Calculated properties

[HSE06 hybrid DFT] HfZrO4 (Pc), Co on Hf's site, polar orthorhombic phase, Hf and Zr in alternate (001) planes, charge 0, spin 5/2, about C1 symmetry (remark: a lower, rearranged state exists): N↑ − N↓ summed over all Co atoms = 3.21 electrons, N↑ − N↓ summed over all Hf atoms = 0.00 electrons, N↑ − N↓ summed over all O atoms = 1.79 electrons, N↑ − N↓ summed over all Zr atoms = 0.00 electrons
[r²SCAN on HSE06 geometries] zircon-type HfSiO4, cobalt atom occupying a hafnium lattice site, charge state 0, total spin 5/2, point group approx. Cs: N↑ − N↓ summed over all Co atoms = 3.16 electrons, N↑ − N↓ summed over all Hf atoms = -0.01 electrons, N↑ − N↓ summed over all O atoms = 1.83 electrons, N↑ − N↓ summed over all Si atoms = 0.01 electrons
[PBEsol on HSE06 geometries] rutile (TiO2), cobalt atom occupying a titanium lattice site, charge state 0, total spin 1/2, approximate point group C1 (remark: a lower, rearranged state exists): N↑ − N↓ summed over all Co atoms = 0.68 electrons, N↑ − N↓ summed over all O atoms = 0.35 electrons, N↑ − N↓ summed over all Ti atoms = -0.03 electrons